| Formula | Case | Functional | Remark | per-cell infrared absorption intensity for light polarized normal to the surface [km/mol] |
|---|---|---|---|---|
| α-cristobalite SiO2(101) with 4.9 single silanols per nm² | band of the Si-O stretch of OH bonded to Si (mixed with the motion of the slab's own bonds; bend of OH bonded to Si; 7 modes per cell) at the reacting site after the step Sn-O-H* + HfCl4 → Sn-O-HfCl3* + HCl (earlier: SnCl4 binds at O-H and loses Cl as HCl, then H2O replaces the grafted group's Cl with OH, releasing HCl (three times)), 1.6 nm² cell | PBEsol | not checked against measurements; the product may have lower forms | 210 |